Computed values

| crystal | space group | case | theory | remark | result |
|---|---|---|---|---|---|
| Mo(110)-(2×1) with 0.5 ML of O in threefold hollow sites | - | C atom (bonded to 3 H and C; one of 4 alike) of intact adsorbed Si(OEt)4, coverage 0.89 per nm² | RPBE ΔSCF on r2SCAN+rVV10 geometries | not checked against measurements; at best metastable, as a reacted form is lower; the hole is probably overscreened in this small cell | core-level C 1s binding-energy shift (relative to C bonded to 3 H and C in gaseous Si(OEt)4, after adding the adsorbate-free surface's work function) -0.15 eV |
| silanol-terminated SiO2 (α-cristobalite, (101) face) with 4.9 single ≡Si–OH sites per nm² | - | C atom (in C4H13N2O3Si; bonded to 3 H and N; one of 4 alike) of the adsorbed product of the step O-SiH(NMe2)2* + O3 → O-Si(NMe2)2(OOOH)* (earlier: SiH(NMe2)3 binds at O-H and loses NMe2 as HNMe2), coverage 0.61 per nm² | r2SCAN ΔSCF on r2SCAN+rVV10 geometries | not checked against measurements; the product may have lower forms | C 1s core-level shift relative to C bonded to 3 H and N in gas-phase SiH(NMe2)3 0.04 eV; initial-state component of the C 1s chemical shift with respect to C with one N and 3 H neighbours in tris(dimethylamino)silane vapour 0.69 eV; final-state (screening) part of the C 1s shift relative to C bonded to 3 H and N in gaseous SiH(NMe2)3 -0.65 eV |
| pristine Co(0001) | - | C atom (bonded to H, 2 C and Mo; C-C 1.45 to 1.46 Å, C-Mo 2.23 Å) of intact adsorbed Mo(C6H6)2, coverage 1.19 per nm² | RPBE ΔSCF on r2SCAN+rVV10 geometries | not checked against measurements; partly dissociated, with a bond stretched by over 18% | core-level C 1s binding-energy shift (relative to C bonded to H, 2 C and Mo in gaseous Mo(C6H6)2, after adding the adsorbate-free surface's work function) -1.32 eV |
| AlN(0001) surface with three F atoms per four surface Al atoms | - | C atom (bonded to 3 H and Al) of intact adsorbed AlMe2Cl, coverage 1.00 per nm² | PBEsol ΔSCF on r2SCAN+rVV10 geometries | not checked against measurements; the slab has an unscreened polarization field; at best metastable, as a reacted form is lower; a bond of the surface opens | C 1s binding energy shift relative to C bonded to 3 H and Al in gas-phase AlMe2Cl -0.31 eV |
| 4H-SiC | - | Fe_i defect, 4H polytype, charge -2, atom: C with 4 Si at 1.78 to 1.95 Å and 1 Fe at 2.03 Å, 2.0 Å from the defect | PBEsol ΔSCF on r2SCAN geometries | such values missed their lab check | carbon 1s core-electron binding energy minus its value at the same site in the defect-free lattice -0.89 eV; C 1s BE shift referenced to the mean over C sites in the pristine host -0.91 eV |
| amorphous Al2O3 with 7.2 OH per nm² | - | C atom (bonded to 3 H and C; 2.3 Å above the adsorbate-free surface's top heavy atom) of intact adsorbed Hf(NEtMe)4, coverage 0.45 per nm² | r2SCAN ΔSCF on r2SCAN+rVV10 geometries | not checked against measurements; one small patch, and a learned potential made the glass; the surface is metastable, as it has a lower form; at best metastable, as a reacted form is lower | C 1s core-level shift (CLS) relative to the C atom with 3 H and one C as nearest neighbors in the free Hf(NEtMe)4 molecule -0.47 eV; carbon 1s initial-state core-level shift relative to C bonded to 3 H and C in gaseous Hf(NEtMe)4 0.13 eV; final-state relaxation contribution to the C 1s BE shift with respect to the C atom bonded to 3 H and C in the gas-phase tetrakis(ethylmethylamido)hafnium molecule -0.60 eV |
| pristine Rh(111) | - | C atom (in C4CrO4; bonded to O and Cr) of reacted Cr(CO)6 (split into C4CrO4 (on Rh) and 2 × CO (on Rh)), coverage 1.01 per nm² | RPBE ΔSCF on r2SCAN+rVV10 geometries | not checked against measurements; other products may be lower | C 1s BE shift (adsorbate-free surface WF added, ref. C bound to O and Cr in Cr(CO)6 gas) -3.09 eV |
| hydroxyl-terminated hexagonal La2O3(0001) with a surface OH density of 10.0 nm⁻² | - | C atom (in C7H12HfNO; bonded to 3 H and N; one of 2 alike) of the adsorbed product of the step O-Hf(C5H5)(NMe2)2* + H2O → O-Hf(C5H5)(NMe2)(OH)* + HNMe2 (earlier: HfCp(NMe2)3 binds at O-H and loses NMe2 as HNMe2), coverage 0.83 per nm² | PBEsol ΔSCF on r2SCAN+rVV10 geometries | not checked against measurements; one of several forms of this termination; the surface is metastable, as it has a lower form; the product may have lower forms; a little less sure, as it converged slowly | binding-energy shift of the C 1s photoelectron line from that of C with 3 H and one N as bonded neighbours in the gaseous HfCp(NMe2)3 precursor -1.54 eV |
| β-Si3N4 (10-10) surface without adsorbates | - | C atom (in CH3Ga; bonded to 3 H and Ga) of reacted GaMe3 (split into CH3Ga (on N) and 2 × CH3 (on Si)), coverage 0.76 per nm² | PBEsol ΔSCF on r2SCAN+rVV10 geometries | not checked against measurements; other products may be lower | C 1s core-level shift (CLS) referenced to C with 3 H and one Ga as bonded neighbors in the free TMGa molecule 0.96 eV |
| clean (-111) face of ZrO2 in the monoclinic phase | - | C atom (bonded to 3 H and N, and to Zr of the surface) of intact adsorbed HfCp(NMe2)3, coverage 0.75 per nm² | r2SCAN ΔSCF on r2SCAN+rVV10 geometries | not checked against measurements | binding-energy shift of the C 1s photoelectron line from that of C with 3 H and one N as bonded neighbours in the gaseous HfCp(NMe2)3 precursor -0.03 eV |
| bare GaN(10-10) | - | C atom (bonded to 3 H and C; C-C 1.52 Å) of intact adsorbed SiH3(NiPr2), coverage 1.01 per nm² | PBEsol ΔSCF on r2SCAN+rVV10 geometries | not checked against measurements; at best metastable, as a reacted form is lower | ΔBE(C 1s) vs. C bonded to 3 H and C in SiH3(NiPr2)(g) -0.34 eV |
| pristine Ru(0001) | - | C atom (bonded to 3 H and C) of intact adsorbed BuPO3H2, coverage 0.63 per nm² | RPBE ΔSCF on r2SCAN+rVV10 geometries | not checked against measurements | core-level C 1s binding-energy shift (relative to C bonded to 3 H and C in gaseous BuPO3H2, after adding the adsorbate-free surface's work function) -1.42 eV |
| hydroxylated (001) face of monoclinic-phase HfO2 bearing 7.6 bridging OH groups per square nanometer | - | C atom (in C5HF6O2; bonded to H and 2 C) of reacted hexafluoroacetylacetone (enol) (split into C5HF6O2 (on Hf) and H (on O)), coverage 0.95 per nm² | PBEsol ΔSCF on r2SCAN+rVV10 geometries | not checked against measurements; other products may be lower | C 1s BE shift from C bonded to H and 2 C in Hhfac vapor -1.98 eV |
| Si(100)-(2×1):Cl with Cl–Si–Si–Cl dimers | - | C atom (in C4H8O; bonded to 2 H and 2 C; one of 2 alike) of reacted butanal (inserted into a surface Si-Si bond), coverage 0.85 per nm² | HSE06 ΔSCF on r2SCAN+rVV10 geometries | not checked against measurements; other products may be lower | core-level C 1s binding-energy shift (relative to C bonded to 2 H and 2 C in gaseous butanal, a mean over 2 such atoms) -1.27 eV |
| unpassivated germanium (100) in the p(2×2) tilted-dimer structure | - | C atom (in C4H10AlO; bonded to 3 H and C; one of 2 alike) of the adsorbed product of the step AlMe2(OiPr) → AlMe(OiPr)* + Me*, coverage 0.78 per nm² | r2SCAN ΔSCF on r2SCAN+rVV10 geometries | not checked against measurements; the product may have lower forms | chemical shift of the C 1s binding energy against C with 3 H and one C as neighbours in the free AlMe2(OiPr) molecule -0.34 eV; initial-state part of the C 1s shift (relative to C bonded to 3 H and C in gaseous AlMe2(OiPr)) 1.23 eV; ΔBE_fs(C 1s) relative to C bonded to 3 H and C in gas-phase AlMe2(OiPr) -1.57 eV |
| hydroxylated (111) surface of bixbyite-type In2O3 with a bridging OH coverage of 3.4 nm⁻² | - | C atom (in C6H18N3Ti; bonded to 3 H and N; one of 6 alike) of the adsorbed product of the step O-H* + Ti(NMe2)4 → O-Ti(NMe2)3* + HNMe2, coverage 0.56 per nm² | PBEsol ΔSCF on r2SCAN+rVV10 geometries | not checked against measurements; the product may have lower forms | C 1s core-level shift vs. C bonded to 3 H and N in gas-phase Ti(NMe2)4, averaged over 8 such atoms -1.05 eV |
| pristine Ta(110) | - | C atom (in CH3; bonded to 3 H, and to 3 Ta of the surface; one of 2 alike) of the adsorbed product of the step AlMe2* → AlMe* + Me* (earlier: AlMe3 monomer dissociates at its bond to Me), coverage 0.81 per nm² | RPBE ΔSCF on r2SCAN+rVV10 geometries | not checked against measurements; the product may have lower forms | C 1s CLS (reference: C bonded to 3 H and Al in TMAl gas, WF of the adsorbate-free surface added) -0.65 eV |
| bare (001) surface of C54-TiSi2 | - | C atom (in C5H5; bonded to H and 2 C, and to Ti of the surface; one of 5 alike) of reacted HfCp(NMe2)3 (split into C6H18HfN3 (on Si and Ti) and C5H5 (on Ti)), coverage 0.64 per nm² | RPBE ΔSCF on r2SCAN+rVV10 geometries | not checked against measurements; the thin slab distorts; the surface is metastable, as it has a lower form; other products may be lower | core-level C 1s binding-energy shift (relative to C bonded to H, 2 C and Hf in gaseous HfCp(NMe2)3, after adding the adsorbate-free surface's work function) -1.74 eV |
| C | #227 | nearest-neighbor S_C–S_C pair, charge 0, atom: C with 3 C at 1.48 to 1.54 Å and 1 S at 1.72 Å, 1.7 Å from the defect | r2SCAN ΔSCF | such values missed their lab check; one k-point can split like atoms by about 0.3 eV | C 1s core-level shift (CLS) referenced to the ideal bulk crystal -0.99 eV; C 1s initial-state CLS vs. defect-free bulk -0.49 eV; final-state contribution to the C 1s core-level shift relative to the perfect crystal -0.50 eV |
| 4H-SiC/SiO2 heterostructure formed on the polar faces | - | C atom (bonded to 4 Si at 1.86 to 1.90 Å; 3.2 Å from the defect's centre; 0.7 Å into the 4H-SiC from the interface at the C face (000-1) of 4H-SiC) at Si on C's site (charge 0; 0.4 Å into the 4H-SiC from the interface at the C face (000-1) of 4H-SiC) in a stack | HSE06 ΔSCF | atoms' shifts narrowly missed their lab check; one small model of the interface | C 1s binding energy shift with respect to the same atom without the defect -0.02 eV |
| pristine Cu(110) | - | C atom (in C2H6Al; bonded to 3 H and Al) of the adsorbed product of the step AlMe3 → AlMe2* + Me*, coverage 0.93 per nm² | r2SCAN ΔSCF on r2SCAN+rVV10 geometries | not checked against measurements; the product may have lower forms | C 1s CLS (reference: C bonded to 3 H and Al in TMAl gas, WF of the adsorbate-free surface added) -1.62 eV; initial-state part of the C 1s shift (relative to C bonded to 3 H and Al in gaseous AlMe3, after adding the adsorbate-free surface's work function) 0.91 eV; final-state (screening) part of the C 1s shift (relative to C bonded to 3 H and Al in gaseous AlMe3, after adding the adsorbate-free surface's work function) -2.53 eV |
| W(110), with half a layer of O in threefold hollows (2×1) | - | C atom (in C2H5; bonded to 2 H and C, and to 2 W of the surface) of the adsorbed product of the step ZnEt2 → ZnEt* + Et*, coverage 0.88 per nm² | r2SCAN ΔSCF on r2SCAN+rVV10 geometries | not checked against measurements; the product may have lower forms | C 1s CLS (reference: C bonded to 3 H and C in gas-phase Et2Zn, work function φ of the adsorbate-free surface added) -1.60 eV; initial-state part of the C 1s shift (relative to C bonded to 3 H and C in gaseous ZnEt2, after adding the adsorbate-free surface's work function) 1.70 eV; final-state (screening) part of the C 1s shift (relative to C bonded to 3 H and C in gaseous ZnEt2, after adding the adsorbate-free surface's work function) -3.30 eV |
| amorphous InGaZnO4 surface with OH at an areal density of 6.9 nm⁻² | - | C atom (in C12H29N3Ta; bonded to 2 H, N and C; one of 4 alike) of the adsorbed product of the step O-H* + Ta(NtBu)(NEt2)3 → O-Ta(NtBu)(NEt2)2* + HNEt2, coverage 0.86 per nm² | r2SCAN ΔSCF on r2SCAN+rVV10 geometries | not checked against measurements; one small patch, and a learned potential made the glass; the surface is metastable, as it has a lower form; the product may have lower forms | core-level C 1s binding-energy shift (relative to C bonded to 2 H, N and C in gaseous Ta(NtBu)(NEt2)3, a mean over 6 such atoms) -0.57 eV; initial-state part of the C 1s shift (relative to C bonded to 2 H, N and C in gaseous Ta(NtBu)(NEt2)3, a mean over 6 such atoms) 0.28 eV; final-state (screening) part of the C 1s shift (relative to C bonded to 2 H, N and C in gaseous Ta(NtBu)(NEt2)3, a mean over 6 such atoms) -0.85 eV |
| hydroxylated (010) surface of β-Ga2O3 with OH densities of 5.8 nm⁻² (terminal) and 5.8 nm⁻² (bridging) | - | C atom (in C5H7O2; bonded to 3 H and C; 1.5 Å above the adsorbate-free surface's top heavy atom) of reacted acetylacetone (enol) (split into C5H7O2 (on Ga) and H (on O)), coverage 0.73 per nm² | r2SCAN ΔSCF on r2SCAN+rVV10 geometries | not checked against measurements; other products may be lower | C 1s CLS (zero at C attached to 3 H and C in gas-phase acacH, with a heavy-atom bond length of 1.50 Å) -0.97 eV; initial-state part of the C 1s shift (relative to C bonded to 3 H and C in gaseous Hacac, 1.50 Å from its heavy neighbour) 0.17 eV; final-state (screening) part of the C 1s shift (relative to C bonded to 3 H and C in gaseous Hacac, 1.50 Å from its heavy neighbour) -1.14 eV |